First-principles data

[rev-vdW-DF2//r²SCAN+rVV10] (111) surface of nickel with one adatom, reaction Ni(PF3)2* → Ni(PF3)2(g) at the added Ni atom (originally bonded to 3 Ni), periodic surface cell, 1.30 nm² in area (remark: not checked against measurements; a state may be metastable): energy cost of releasing the etch product from the surface into the gas phase = 2.74 eV
[scalar-relativistic ωB97M-V] an isolated pair of neutral Mg and Xe atoms, lowest electronic state found, relative to the separate atoms (remark: not checked against measurements): E_int at R = 0.5 Å = 1236.3 eV, E_int at R = 0.6 Å = 736.0 eV, E_int at R = 0.7 Å = 457.5 eV, E_int at R = 0.8 Å = 285.3 eV, E_int at R = 0.9 Å = 182.8 eV, E_int at R = 1 Å = 122.1 eV
[ωB97M(2)//PBE0-D3(BJ)] gas-phase reaction GaH2(NiPr2) → GaH3 + iPrN=CMe2 (remark: not checked against measurements): single-step barrier height in enthalpy at 298 K = 134.6 kJ mol⁻¹
[rev-vdW-DF2 on r²SCAN+rVV10 geometries] 1T-TiS₂ monolayer, free-standing, with one top-side S point vacancy and one Ta atom (remark: the same calculation in r2SCAN+rVV10 missed its lab check; the atom pulls one of the sheet's from its place): Eb at the lowest-energy site, relative to the free atom (positive = bound) = 7.00 eV, transition-state energy relative to the isolated atom, for passage through the sheet = -5.38 eV, most favorable site energy, adatom on the perfect sheet as reference = -0.27 eV, energy of the penetration transition state referenced to the adatom on the pristine sheet = 1.36 eV
[GGA-PBEsol] rutile TiO₂ supercell (8 formula units) with 1 La and 1 Ta substituting for Ti atoms, most stable configuration found, fully relaxed cell, P1 symmetry, parent rutile axes a ≤ b, monodomain response at 0 K and fixed strain (remark: the same calculation in r2SCAN+rVV10 missed its lab check; the rutile cell is partly reconstructed; the cell is polar, so this may be a frozen ferroelectric's response; undoped rutile TiO2 comes out much too soft): secant permittivity along c between ±1 MV/cm = 43.6, induced polarization P_ind at E = 1 MV/cm (along c, stiffer polarity) = 3.65 μC cm⁻², stored energy per unit volume at 1 MV/cm applied along c in the stiffer sense = 1.80 J/cm³, ΔPc at 1 MV/cm (E ∥ c, softer sense) = 3.89 μC cm⁻², stored energy density at 1 MV/cm along c (softer field polarity) = 1.95 J/cm³
[transition-state theory on ωB97M(2)//PBE0-D3(BJ)] gas-phase reaction In(NEtMe)3 → In(NHMe)(NEtMe)2 + C2H4 (remark: not checked against measurements): log10 of the first-order rate coefficient at the high-pressure limit, in s⁻¹, at 200 °C = -15.7, log10 of the first-order rate coefficient at the high-pressure limit, in s⁻¹, at 300 °C = -10.6, log10 of the first-order rate coefficient at the high-pressure limit, in s⁻¹, at 400 °C = -7.1
[PBEsol ΔSCF on r²SCAN+rVV10 geometries] AlN(0001) with its top Al layer fully capped by NH₂ and NH₃ in a 3:1 ratio, surface N atom (bonded to 3 H; 2.8 Å above the adsorbate-free surface's top heavy atom) beside reacted HF (split into F (on Al) and H (on N)), surface concentration Γ = 1.00 nm⁻² (remark: its lab check passed, but had no case like this; the slab has an unscreened polarization field; the slab's own field lowers the top's lines by roughly 0.55 eV against the substrate's; other products may be lower): N 1s core ionization energy (relative to the vacuum level of the surface with no adsorbate, calibrated using one experimental peak) = 403.66 eV, N 1s binding energy shift relative to the substrate peak = 2.82 eV
[r²SCAN+rVV10] bare Rh(111), surface Rh atom (bonded to 9 Rh, and to N of the adsorbate; 0.1 Å above the adsorbate-free surface's top heavy atom) beside reacted SiH(NMe2)3 (split into C6H18N3Si (on Rh) and H (on Rh)), coverage 1.01 per nm² (remark: other products may be lower): minimum Rh–Rh bond length = 2.65 Å, longest Rh-Rh bond distance = 2.78 Å, rhodium–nitrogen bond distance to the adsorbate = 2.18 Å
[LDA on r²SCAN geometries] ZnO [No. 186], (11-20) IDB* (remark: not checked against measurements): fault energy per unit area = 218 mJ/m²
[ωB97X-D3(BJ)] gaseous Nb(NtBu)Br3⁻, doublet, anion of: tribromo(tert-butylimido)niobium: Hirshfeld charge of the niobium atom = 0.49 e, Hirshfeld charge on the NtBu ligand = -0.38 e, least positive Hirshfeld charge at a single Br center = -0.38 e, maximum Br partial atomic charge (Hirshfeld) = -0.35 e, Hirshfeld spin population ρ_spin(Nb) = 0.84, Hirshfeld spin on the t-butylimido ligand = -0.03
[PBEsol on r²SCAN geometries] Ti vacancy in amorphous TiN, averaged over sites (remark: not checked against measurements; a learned potential made the glass; sites were chosen for an easy hop of the host's atom): vacancy migration energy by exchange with an adjacent Ti atom = 1.39 eV
[LDA] tetragonal P42/nmc HfO₂ with Y and Nb substituting 3.12% and 3.12% of the cations, respectively, zero pressure, one Hf₃₀YNbO₆₄ SQS (remark: not checked against measurements): theoretical band gap (counting any defect levels) = 3.37 eV
[optB88-vdW//rev-vdW-DF2] the reaction CO* → C* + O* on Al/Ni-terminated NiAl(110) precovered with 8.5 CO per nm², 0.94 nm² cell (remark: the same calculation in rev-vdW-DF2 missed its lab check on clean surfaces' barriers; the barrier may be too high, as the path starts above the reactants' lowest state; the saddle has no imaginary mode on a rigid slab; the surface itself rearranges; the saddle is mainly another motion than the bond's breaking): transition-state energy relative to the adsorbed reactant = 1.73 eV, apparent activation barrier, referenced to the gas-phase reactant = 1.35 eV, ΔETS relative to the clean surface (gas-phase reference for both) = 1.05 eV
[RPBE//PBE0-D3(BJ)] gas-phase reaction BHCl2 → BCl + HCl (remark: not checked against measurements): reaction enthalpy at 298 K = 332.6 kJ mol⁻¹
[harmonic transition-state theory on optB88-vdW//rev-vdW-DF2] *AlH₃Cl → *AlH₂Cl + *H on RuAl(100) (Al-terminated) (remark: the same calculation in rev-vdW-DF2 missed its lab check on barriers): decadic logarithm of the forward rate coefficient in s⁻¹ at 200 °C = 4.1, decadic logarithm of the forward rate coefficient in s⁻¹ at 300 °C = 5.8, decadic logarithm of the forward rate coefficient in s⁻¹ at 400 °C = 7.0, log₁₀(k_−1/s⁻¹), reverse step, per site with θ = 1 for each reacting adsorbate, T = 300 °C = 9.2
[HSE] adatom of W on free-standing monolayer WS2 (2H) under 2% biaxial compression (remark: the same atoms are lower as another defect; the spin is unsure; such sites, shapes and spins missed their lab check): total spin magnetisation (q = -1) = 3 μB